| Crystal | Symmetry | Theory | Remark | Formation enthalpy [eV per atom] |
|---|---|---|---|---|
| tantalum monophosphide | Fm$\bar{3}$m | r2SCAN | - | -0.46 |
| Pt$_2$SeO | P4/mmm | RPA@r²SCAN | - | 0.41 |
| NbAuAl | P6$_3$/mmc | MS1 | - | -0.44 |
| C$_7$H$_7$FO$_4$ | P$\bar{1}$ | r²SCAN+D4 | doubtful: it includes the strain energy of another functional's geometry | -0.65 |